According to r2SCAN with spin–orbit coupling, Sb6O7(SO4)2 (space group Ccc2) has a bandgap (r2SCAN, SOC included) of 3.78 eV.
At the r2SCAN with spin–orbit coupling level, BaAgScTe2Se (space group Cmcm) shows a bandgap (r2SCAN, SOC included) of 0.65 eV.
According to r2SCAN with spin–orbit coupling, C14H13F3O5 (space group P-1) has a bandgap (r2SCAN, SOC included) of 4.13 eV.
At the r2SCAN with spin–orbit coupling level, AgSeF5 (space group Cc) shows a bandgap (r2SCAN, SOC included) of 3.93 eV.
According to r2SCAN with spin–orbit coupling, Ra3SrSn2O6 (space group P-3m1) has a bandgap (r2SCAN, SOC included) of 2.24 eV.
At the r2SCAN with spin–orbit coupling level, CaY4S7 (space group Cm) shows a bandgap (r2SCAN, SOC included) of 1.44 eV.
According to r2SCAN with spin–orbit coupling, C15H17O4P (space group P21) has a bandgap (r2SCAN, SOC included) of 3.06 eV.
According to r2SCAN with spin–orbit coupling, C8H6BrN (space group P-1) has a bandgap (r2SCAN, SOC included) of 3.64 eV.
According to r2SCAN with spin–orbit coupling, C7H8AuBrN2 (space group P-1) has a bandgap (r2SCAN, SOC included) of 3.32 eV.
At the r2SCAN with spin–orbit coupling level, Na3LiSn2O6 (space group C2/m) shows a bandgap (r2SCAN, SOC included) of 3.53 eV.
According to r2SCAN with spin–orbit coupling, C3F4 (space group Pbcn) has a bandgap (r2SCAN, SOC included) of 5.56 eV.
At the r2SCAN with spin–orbit coupling level, Na5InBr6 (space group C2/m) shows a bandgap (r2SCAN, SOC included) of 3.48 eV.